Calculations on a Fe substitutional on Hf (Fe_Hf) in m-hafnium(IV) oxide (charge +1, spin 5/2, about C1 symmetry, nucleus: Hf with 7 O at 2.04 to 2.25 Å, 3.13 Å from the atom with the most spin) with r²SCAN on HSE06 geometries (remark: hardly checked against measurements for such a metal; the isotropic part lacks core polarization) yield a ¹⁷⁷Hf isotropic hyperfine parameter a_iso of 3.09 MHz and a dipolar ¹⁷⁷Hf hyperfine coupling constant T (A∥ = a_iso + 2T) of 0.40 MHz.